DFT results

orthorhombic NaO4Cl, neutral Cl vacancy (VCl), 36-atom cell | PBE | net spin moment of the cell 3 μB | largest spin moment on one atom 0.502 μB
cubic Cu4ScY3 (#229) | WC (remark: doubtful: it includes the strain energy of another functional's geometry) | energy of mixing from YCu and ScCu in the Pm-3m structure 21.75 meV/atom